We ran DFT-r2SCAN on a (001)-oriented surface of monoclinic SnSiO₃ (P2/c) (half a layer of O termination above O, O and Sn₂O, from the bulk band edges) and found that its electron affinity is 3.0 eV. We ran r2SCAN+U on a (010)-oriented surface of C2/c clinoferrosilite (FeSiO₃) (FeO₂ termination above Fe, from the bulk band edges) and found that its electron affinity is 2.8 eV. When a (010)-oriented surface of triclinic MoLuO₄Br (P1̄) (OBr termination above LuO, from the bulk band edges) is calculated with DFT-r2SCAN, the electron affinity is 4.5 eV. We ran DFT-HSE06 on a (0001)-oriented surface of trigonal Bi₄GeTe₇ (P3̄m1) (Te termination above Bi, Te and Bi, from the bulk band edges) and found that its electron affinity is 4.3 eV.